DFT results

## polar orthorhombic (Pca21) Hf0.5Zr0.5O2 with Y on 6.25% of the cation sites and Ta on 6.25% of the cation sites, stress-free, one quasi-random Hf14Zr14Y2Ta2O64 cell, single domain, axis 1 the long one and 3 along the polarization as counted from fluorite
r²SCAN results
remark: not checked against measurements
second-order elastic constant C11: 354 GPa
second-order elastic constant C22: 394 GPa
second-order elastic constant C33: 385 GPa
second-order elastic constant C23: 128 GPa
second-order elastic constant C13: 104 GPa
second-order elastic constant C12: 136 GPa

## a-InGaZnO4 (cooling rate 3 K/ps), O atom (bonded to 2 In, 1 Ga and 1 Zn; 3.68 Å from the defect) at an O vacancy (charge 0; the missing O was bonded to 1 In, 1 Ga and 2 Zn; nearest metals Ga at 1.6 Å, Zn at 1.9 Å, Zn at 2.5 Å, In at 2.5 Å and Ga at 3.5 Å)
r²SCAN results
remark: not checked against measurements; a learned potential made the glass; with the core hole its sign may differ
ΔEB(O 1s, initial state) with respect to the pristine-film O average: 0.35 eV
initial-state ΔBE(O 1s) vs. the same atom without the defect: 0.04 eV

## amorphous In-Ga mixed oxide with a molar In-to-Ga ratio of 3:1, In atom (bonded to 6 O at 2.05 to 2.44 Å), no defects, quench #1
r²SCAN results
remark: such values missed their lab check, which had only other elements; a learned potential made the glass
¹¹⁵In NMR quadrupolar coupling parameter C_Q: -292 MHz
EFG asymmetry parameter η: 0.41

## HCl adsorbed on Si(111), with one Cl on each top Si atom, coverage 0.87 per nm², intact
RPA@PBEsol//r2SCAN+rVV10 results
remark: not checked against measurements
Ead (negative values indicate attraction to the surface): -0.11 eV